1. OH-terminated amorphous HfO2 (6.7 OH nm⁻²), (cyclopentadienyl)trimethoxohafnium adsorbed on a full inhibitor layer of aniline (bound by aniline + OH* → C6H6N* + H2O; 4.2 per nm²), less one molecule per cell,, slab cell with a surface area of 1.19 nm²: rev-vdW-DF2//r2SCAN+rVV10 (remark: not checked against measurements; it binds more strongly between the inhibitors; one patch of a glass that a learned potential made) adsorption energy for molecular (undissociated) adsorption, negative if favourable -0.82 eV
2. bare Cu(111) surface, reaction [C4H9S]* + SiH(NMe2)3 → NMe2* + [C4H9S]SiH(NMe2)2 (SiH(NMe2)3 = tris(dimethylamino)silane) at a full inhibitor layer of butanethiol (bound by BuSH → C4H9S* + ½ H2; 6.1 per nm²), in-plane cell area 1.48 nm², pressure of the gas 10 Pa: transition-state theory on rev-vdW-DF2//r2SCAN+rVV10 (remark: not checked against measurements; a surface atom is drawn up, over an unknown barrier; an inhibitor lifts off the surface, over an unknown barrier; from a constrained structure, not a true saddle; with estimated vibrations) log10 of the rate constant from the adsorbed state in s⁻¹ at 250 °C -34.4
3. amorphous SiO2 with 4.1 OH per nm², reaction O-H* + MoCl5 → O-MoCl4* + HCl at a full inhibitor layer of (dimethylamino)dimethyl(octyl)silane (bound by SiMe2(nOct)(NMe2) + H* → SiC10H23* + C2H7N; 2.8 per nm²), 1.45 nm² cell, gas at 10 Pa: transition-state theory on HSE06-D3(BJ)//r2SCAN+rVV10 (remark: not checked against measurements; a higher saddle may lie on the way; an unconfirmed saddle; one patch of a glass that a learned potential made; the separated products may be too high; the slab has a lower form; with estimated vibrations) base-10 logarithm of the per-site net rate in s⁻¹ at 250 °C, assuming no competing reactions -25.5, base-10 logarithm of the per-site net rate in s⁻¹ at 400 °C, assuming no competing reactions -19.9, base-10 logarithm of the per-site net rate in s⁻¹ at 550 °C, assuming no competing reactions -16.4
4. bare Ru(0001) surface, reaction Hf(MeCp)2Me(OMe) → C14H19HfO* + H* (by C-H scission; Hf(MeCp)2Me(OMe) = methoxo(methyl)bis(methylcyclopentadienyl)hafnium), slab cell with a surface area of 1.01 nm²: rev-vdW-DF2//r2SCAN+rVV10 (remark: not checked against measurements; other bonds change too) reaction energy from the separated reactants to the adsorbed products -2.58 eV
5. bare W(110) surface, reaction [C4H10O3Si]H* + HfCp(NMe2)3 → [C4H10O3Si]Hf(C5H5)(NMe2)2* + HNMe2 (HfCp(NMe2)3 = (cyclopentadienyl)tris(dimethylamido)hafnium) at a full inhibitor layer of butyltrihydroxysilane (bound by Si(nBu)(OH)3 → SiC4H11O3* + ½ H2; 5.4 per nm²), less one molecule per cell,, in-plane cell area 1.48 nm², pressure of the gas 10 Pa: transition-state theory on r2SCAN+rVV10 (remark: not checked against measurements; an unconfirmed saddle; the reference layer relaxed to a lower form; with estimated vibrations) activation energy of the reaction from the adsorbed state, from the local Arrhenius slope at 250 °C 1.57 eV, base-10 logarithm of the Arrhenius A factor for reaction from the adsorbed precursor state in s⁻¹ at 250 °C 8.2, log10 of the rate constant from the adsorbed state in s⁻¹ at 250 °C -6.9, log10 of the reaction probability at 250 °C -19.9
6. clean TiN(100) surface, reaction MoCl5 → MoCl4* + Cl* at a full inhibitor layer of ethanethiol (bound by EtSH → C2H5S* + ½ H2; 5.0 per nm²), less one molecule per cell,, slab cell with a surface area of 1.78 nm²: optB88-vdW//r2SCAN+rVV10 (remark: not checked against measurements) reaction energy from the separated reactants to the adsorbed products -3.11 eV